formula; theory; energy relative to the starting structure [eV]
Si: silicon with 2 B added and 3 Si removed, in charge state −2, structure 5d238f; PBEsol; -0.11